First-principles data

wurtzite Al₀.₆₇Sc₀.₃₃N(0001) film sandwiched between two Al(001) electrodes under short-circuit boundary conditions, monodomain layer 8 cation planes thick, lower-fraction cation ordered into zigzag chains, abrupt junctions, fcc Al strained to be commensurate with the layer, plane index rising toward the interface P points to by r2SCAN+rVV10 (remark: not checked against measurements; an electrode reconstructed) -> out-of-plane polar off-centering of cations relative to anions in cation plane 1 0.52 angstrom, out-of-plane polar off-centering of cations relative to anions in cation plane 2 0.53 angstrom, out-of-plane polar off-centering of cations relative to anions in cation plane 3 0.52 angstrom, out-of-plane polar off-centering of cations relative to anions in cation plane 4 0.52 angstrom, out-of-plane polar off-centering of cations relative to anions in cation plane 5 0.52 angstrom, out-of-plane polar off-centering of cations relative to anions in cation plane 6 0.52 angstrom
bare Ru(0001), reaction [C4H9S]* + HfCl4 → Cl* + [C4H9S]HfCl3 at a full inhibitor layer of butanethiol (bound by BuSH → C4H9S* + ½ H2; 5.7 per nm²), less one molecule per cell,, 1.57 nm² cell, gas at 10 Pa by transition-state theory on optB88-vdW//r2SCAN+rVV10 (remark: not checked against measurements; from a constrained structure, not a true saddle; the separated products may be too high; the top may be a constrained point on the way into the layer; with estimated vibrations) -> base-10 logarithm of the per-site net rate in s⁻¹ at 150 °C, assuming no competing reactions -9.0, base-10 logarithm of the per-site net rate in s⁻¹ at 250 °C, assuming no competing reactions -7.2, base-10 logarithm of the per-site net rate in s⁻¹ at 350 °C, assuming no competing reactions -6.0
diamond (C), Mo substitutional, net charge: +1, unpaired electrons: 1 by DFT-PBEsol (remark: rough, as its electronic state depends on the k-points) -> Mo–C distance to the 4 nearest C neighbors 1.85 angstrom
GaMe3 adsorbed on hydroxylated monoclinic ZrO2(-111), with 4.5 bridging OH per nm², molecularly adsorbed at 0.75 per nm² by HSE06-D3//r2SCAN+rVV10 (remark: not checked against measurements; a bond of the surface opens) -> electronic adsorption energy ΔE_ads, exothermic negative -1.50 eV
amorphous Al₂O₃ film on amorphous In₃GaZn₂O₈, O atom (bonded to 3 Al at 1.79 to 1.82 Å; 2.4 Å from the defect's centre; 5.0 Å into the amorphous Al2O3 from the interface) at an O vacancy (charge +2; 4.2 Å into the amorphous Al2O3 from the interface) in a stack by HSE06 ΔSCF (remark: atoms' shifts narrowly missed their lab check; one small model of the interface; includes a wider rearrangement of the stack) -> ΔE_B(O 1s) relative to the same atom in the defect-free system 0.86 eV
zincblende SiGe, substitutional P impurity at the Si site adjacent to a Si vacancy defect, an ordered alloy, charge 0, spin 1/2, about C1 symmetry, nucleus: Ge with 3 Si at 2.40 to 2.41 Å, with the most spin by hybrid DFT (HSE06) (remark: the ground state is unsure) -> spin density integrated over the atom's Voronoi cell 0.413 electrons, N_s↑ − N_s↓ in the atom's PAW sphere 0.054 electrons, integrated p spin density inside the atomic PAW sphere 0.187 electrons, d-projected spin magnetization within the atom's PAW sphere -0.001 electrons
surface reaction Al(CH₃)₃Br* + ScBr₂* ⟶ Al(CH₃)₂Br* + Sc(CH₃)Br₂* on the Al/Sc-terminated Al₃Sc(111) slab by harmonic transition-state theory on optB88-vdW//rev-vdW-DF2 (remark: the same calculation in rev-vdW-DF2 missed its lab check on barriers; the saddle is only one stage's, and another may be higher; DFT didn't follow the whole path) -> log10 of the backward rate constant in site⁻¹ s⁻¹ at 300 °C and unit coverages 6.3
gaseous SiPh, name: phenylsilicon by ωB97M-V//ωB97X-D3(BJ) -> 2S+1 (ground state) 2
bare NiSi(010), in the setting Pnma, whose b is the shortest axis, Br atom (in Br3Si; bonded to Si; one of 2 alike) of reacted SiBr4 (split into Br3Si (on Ni and Si) and Br (on Si)), coverage 0.89 per nm² by r2SCAN on r2SCAN+rVV10 geometries (remark: the thin slab distorts; the surface is metastable, as it has a lower form; other products may be lower) -> atoms-in-molecules (AIM) charge on Br in the ground state -0.65 e, net Bader charge of the core-ionized bromine atom, core-hole charge included -0.01 e, Bader electron gain ΔN of the adsorbate in response to core ionization (overestimates the transferred charge) 0.60, initial-state Br 3d5/2 CLS range over like atoms (max − min) 0.09 eV
Ir₃ScB₄ [P6₃/m, #176], cell and coordinates from the r²SCAN meta-GGA by DFT (r2SCAN) -> G/A (ballistic) across (0001) 0.166 ×10¹⁵ S/m², G/A (ballistic) across (10-10) 0.128 ×10¹⁵ S/m², G/A (ballistic) across (11-20) 0.128 ×10¹⁵ S/m², G/A (ballistic) across (10-11) 0.156 ×10¹⁵ S/m²
elementary step Ir(CH₂CHCH₂)(CO)* + * → Ir(CH₂CHCH₂)* + CO* on Ir(211) by harmonic transition-state theory on RPBE//rev-vdW-DF2 -> log10 of the forward rate constant in s⁻¹ at 200 °C 5.7, log10 of the forward rate constant in s⁻¹ at 300 °C 6.9, log10 of the forward rate constant in s⁻¹ at 400 °C 7.7, log10 of the backward rate constant in site⁻¹ s⁻¹ at 300 °C and unit coverages 3.5
chlorine interstitial defect in amorphous In-Ga-Zn oxide of metal composition In:Ga:Zn = 3:1:1, E_F at the CBM, referenced to ½Cl₂ by DD-PBE0 (remark: a learned potential made the glass; not checked against measurements) -> SD of E_form over sites (charge state -1) 0.36 eV
Si, Au substitutional adjacent to a B substitutional, charge 0, spin 1, about C1 symmetry, nucleus: Si with 3 Si at 2.34 to 2.38 Å and 1 Au at 2.48 Å, 4.06 Å from the atom with the most spin by hybrid DFT (HSE06) (remark: the ground state is unsure; the isotropic part lacks core polarization) -> eigenvalue of A(²⁹Si) closest to zero -39.3 MHz, intermediate-magnitude principal value of the ²⁹Si hyperfine tensor -40.1 MHz, ²⁹Si principal hyperfine coupling constant of largest magnitude -75.5 MHz
bond scission of adsorbed CH₃CH₂I that gives CH₃CHI* and H* on molybdenum (110) by rev-vdW-DF2 (remark: this method missed its lab check; the path may rise further; only an estimate, as no saddle converged; a reactant or product has no intact minimum; further bonds break past the saddle) -> forward activation barrier from the adsorbed reactant 0.35 eV, transition-state energy relative to the gas-phase reactant -1.06 eV
a free-standing (111) film of 5 cation layers cut from polar orthorhombic (Pca21) HfO2, polar axis c, with 2 H2O taken up on each face per 45 Å² cell by r2SCAN+rVV10 (remark: not checked against measurements; sensitive to the arrangement of H; the k-mesh can miss a band edge) -> ionization energy I at the face with positive polarization charge 5.52 eV, ionization potential (IP) of the negative polar face 7.16 eV, EA of the positively polarized surface 1.93 eV, E_vac − E_CBM at the negative polar face 3.57 eV, calculated bandgap energy (counting any surface states) 3.59 eV
Cl on O's site in amorphous InGaZnO4 of low density (5.53 g/cm³), at an O site originally bonded to Ga at 1.86 Å, Zn at 1.96 Å, In at 2.11 Å by DD-PBE0 (remark: a learned potential made the glass; not checked against measurements; one site in one model) -> (+/-) CTL below the CBM 0.16 eV